Computed values

When Cl substituting for N (site 2 of 3) in Ti8N4O (P-4m2) (1 in 8) is calculated with r2SCAN (remark: doubtful), the substitution energy is 4.1 eV.
We ran PBEsol on V3W4C2N5 (P3m1, trigonal) and found that its D(E) averaged from about 0.4 eV below to about 0.4 eV above E_F is 0.303 states/eV per atom.
When substitutional phosphorus on the sulfur site (P_S) (site 1 of 2) in gallium aluminum sulfide (GaAlS3) (R32, rhombohedral) (1 of 24 replaced) is calculated with CAM-B3LYP, the theoretical width of the largest electronic gap close to E_F is 3.962 eV, the theoretical highest occupied to lowest unoccupied eigenvalue gap is 3.962 eV, the net spin magnetisation per cell is 1 Bohr magnetons and the largest on-site spin moment is 0.317 Bohr magnetons.
We ran mTASK on InAl2P2Sb (010) (Imm2, orthorhombic) (film thickness 12.4 Å) and found that its ionization potential (IP) is 4.5 eV.
When the (100) surface plane of IrIn5 intermetallic (I4/mcm, tetragonal) (film thickness 3.5 Å) is calculated with PBEsol, the surface energy per unit area is 0.8 J m-2.
When a (100) film of Y2Zn2Al intermetallic (~10 Å thick, indexed on the ordered crystal's axes) is calculated with HSE12s, the E_vac − E_F is 3.0 eV.
We ran r2SCAN on a (110) film of FeCoAl2 intermetallic (approximately 8 Å thick, with Pt on the outermost Co sites) and found that its magnetic moment is 0.3 μ_B/atom.
When zirconium tungsten silicide (Zr2WSi2) (P4/mbm, tetragonal) is calculated with PET-OMat-S (machine-learned potential), the bulk elastic modulus is 164 GPa.
When Cs3La3TeS5 (Cm, monoclinic) is calculated with HSE06, the mean atomic volume is 34 Å³/atom.
When substitutional tantalum on the gold site (Ta_Au) in beta-Ti3Au (1 of 8 replaced) is calculated with r2SCAN, the D(E) averaged from about 0.4 eV below to about 0.4 eV above E_F is 1.155 states/eV per atom.
When zirconium niobium aluminum carbide (Zr3NbAl2C2) (P3m1, trigonal) is calculated with PBEsol, the lowest zone-centre optic mode frequency (negative when imaginary) is 73.02 cm^-1.
When substitutional aluminum on the boron site (Al_B) in La2RhNiB2N2 (P-4m2, tetragonal) (12.5% Al-doped) is calculated with HSE06, the D(E) averaged from about 0.4 eV below to about 0.4 eV above E_F is 0.241 states/eV per atom.
When zirconium cobalt phosphide (ZrCo4P2) (P4_2/mnm, tetragonal) is calculated with HSE06 (remark: doubtful: it includes the strain energy of another functional's geometry), the heat of formation is -0.7 eV per atom.
When Bi substituting for Se (site 3 of 3) in MoSSe (P3m1) (1 in 12) is calculated with HSE06+D3(BJ) (remark: doubtful: it includes the strain energy of another functional's geometry), the substitution energy is 2.4 eV.
When tantalum niobium nickel silicide (TaNb3Ni2Si4) (Cm, monoclinic) is calculated with LDA (remark: doubtful: it includes the strain energy of another functional's geometry), the mixing energy relative to Nb2NiSi2 and Ta2NiSi2 in the Immm structure is -0.766 meV atom⁻¹.
When a neutral missing barium atom (v_Ba) in BaZrGeO5 (C2/c, monoclinic) (32 atoms/cell) is calculated with r2SCAN, the average displacement of first-nearest-neighbor atoms away from the defect site is 0.055 angstrom and the largest displacement magnitude among host-lattice atoms is 0.355 angstrom.
We ran MS1 on Sc4CNO2 (100) (I4/mmm, tetragonal) (film thickness 6.7 Å) and found that its E_vac − E_F is 2.1 eV.
We ran SevenNet-0 (machine-learned potential) on Sc6PtSeS (P-6, hexagonal) and found that its bulk elastic modulus is 100 GPa.
We ran r2SCAN on the (10-10) surface plane of LaScNi2Ga2 intermetallic (P-3m1, trigonal) (film thickness 11.0 Å) and found that its D(E) averaged from about 0.2 eV below to about 0.2 eV above E_F is 0.811 states/eV per atom.
When a neutral missing titanium atom (v_Ti) in zirconium titanium nickel antimonide (Zr3Ti3NiSb2) (P31m, trigonal) (27 atoms/cell) is calculated with r2SCAN, the largest displacement magnitude among host-lattice atoms is 0.217 angstrom.
When substitutional phosphorus on the tellurium site (P_Te) in lanthanum iridium telluride (La6IrTe2) (P31m, trigonal) (1 of 6 replaced) is calculated with HSE06, the D(E) averaged from about 0.4 eV below to about 0.4 eV above E_F is 0.804 states/eV per atom.
We ran r2SCAN on a (001) film of Sr5Sn2 intermetallic (approximately 8 Å thick, with Al on the outermost Sn sites) and found that its E_vac − E_F is 2.9 eV.
When the (110) surface plane of cadmium tin telluride (CdSn4Te5) (I4, tetragonal) (film thickness 20.9 Å) is calculated with HSE12s, the theoretical bandgap is 0.2 eV.
We ran HSEsol on Na2PtS2 (Immm) and found that its theoretical minimum vertical band gap is 2.581 eV.